YRhZn [P-62m]
functional: r²SCAN
DOS within ~0.2 eV of E_F: 0.490 states/eV per atom

Ca2Mg3La [P4/mmm], (110) surface, 11.0 Å film
functional: r²SCAN
DOS within ~0.2 eV of E_F: 0.998 states/eV per atom

LaZrNi2Ge2 [P-3m1]
functional: r2SCAN+rVV10
DOS within ~0.2 eV of E_F: 0.513 states/eV per atom

Rh3Ga [Pm-3m], (311) surface, 11.4 Å film
functional: PBEsol
DOS within ~0.2 eV of E_F: 1.297 states/eV per atom

Mg4LaIr2 [P42/mnm], (001) surface, 10.0 Å film
functional: r²SCAN
DOS within ~0.2 eV of E_F: 0.437 states/eV per atom

PtNi2Al3 [P-3m1], (10-10) surface, 10.8 Å film
functional: TM
DOS within ~0.2 eV of E_F: 0.501 states/eV per atom

Ba2La4As3N2 [I4/mmm], (101) surface, 4.8 Å film
functional: HSE06
DOS within ~0.2 eV of E_F: 0.408 states/eV per atom

Pt2Sc3Sn3 [No. 189]
functional: PBEsol
DOS within ~0.2 eV of E_F: 0.479 states/eV per atom
VRH shear modulus G: 50.16 GPa
Hill Young's modulus E_H: 129.9 GPa
C11: 182.9 GPa
C12: 85.94 GPa
C13: 77.76 GPa